{"formula": "substitutional C on the Si site near the SiO₂/4H-SiC(11-20) interface", "case": "0.9 Å from interface 1 inside the 4H-SiC, coordinated by 3 C and 1 O", "xc": "HSE06", "remark": "one site in one model; one charge is only metastable; this method missed its lab check", "(+2/+1) charge transition level above the VBM of 4H-SiC [eV]": -0.40, "+2/+1 transition level below the CBM of 4H-SiC [eV]": 3.54, "(+2/+1) charge transition level above the a-SiO₂ VBM [eV]": 2.00, "trap level (+2/+1) below E_C of a-SiO₂ [eV]": 5.47, "(+1/0) charge transition level above the VBM of 4H-SiC [eV]": -0.27, "+1/0 transition level below the CBM of 4H-SiC [eV]": 3.41}